Computed values

When PtCo (CuAu type, P4/mmm) is measured, the saturation moment per atom is 1 μB (0 K, ordered state). HSEsol gives PtCo (space group Pmma, orthorhombic) a net magnetic moment of 1.29 μB per atom.
SCAN predicts that PtNiGe (space group F-43m, cubic) (on the lattice of PdPtGe) has a net magnetic moment of 0.14 μB per atom.
r²SCAN predicts that Al<sub>4</sub>Fe<sub>6</sub>MnHf (space group C2/m, monoclinic) (remark: doubtful: it relaxed to a cell whose proportions differ from the given one's by over 8%) has a net magnetic moment of 1.23 μB per atom.
mTASK gives FePO (space group P2<sub>1</sub>/c, monoclinic) a net magnetic moment of 0.33 μB per atom.
PBEsol predicts that GaTi<sub>2</sub>LaC (space group P4/mmm, tetragonal) has a net magnetic moment of 0.08 μB per atom.
optB88-vdW predicts that CoTiGe (space group P-62m, hexagonal) (-3.6% uniaxial strain along [11-20]) has a net magnetic moment of 0.00 μB per atom.
PBEsol gives NdTaSbO (space group P4/nmm) a net magnetic moment of 0.69 μB per atom.
In the lab, unstrained FeCo (Pm-3m) shows a saturation moment per atom of 2.5 μB (0 K). r2SCAN-L predicts that CsCl-type FeCo (+2.4% biaxial strain in the (110) plane, other dimensions held) has a net magnetic moment of 2.33 μB per atom.